DFT results

## LuTlPo2 [R-3m], (11-20) surface, 6.6 Å film
r2SCAN results
ionization potential: 4.34 eV

## GaAlN2, (010) film, about 8 Å thick
PBEsol results
ionization potential: 4.78 eV

## TlCdSbCl6 [P312], (11-20) surface, 6.8 Å film
SCAN results
ionization potential: 7.41 eV

## (100) ZrHfN2O surface [I4mm], 6.0 Å film
LDA results
ionization potential: 4.71 eV

## (11-20) B2PSb surface [R3m], 8.6 Å film
sX-LDA results
ionization potential: 5.41 eV

## ScLiI4 [C2/m], 2D form, 1 layer
rVV10 results
ionization potential: 6.18 eV

## PdSeO3 [C2/m], 2D form, 1 layer
HSE06 results
ionization potential: 5.94 eV

## (101) Hg2SiTe4 surface [I-42m], 11.1 Å film
r2SCAN results
ionization potential: 5.38 eV

## SrAlSiH, (11-20) film, about 8 Å thick, with Br for the outermost H
PBEsol results
ionization potential: 4.43 eV

## (010) marcasite-type OsTe2 surface, 12.8 Å film
r²SCAN+rVV10 results
ionization potential: 4.89 eV

## CdNaRbO2, film, in (001) orientation,, about 7 Å thick (on the ordered crystal's own axes), with K for the outermost Rb
HISS results
ionization potential: 5.09 eV

## CuAsSe2, film, in (100) orientation,, about 8 Å thick (on the ordered crystal's own axes), with P for the outermost As
PBEsol results
ionization potential: 5.12 eV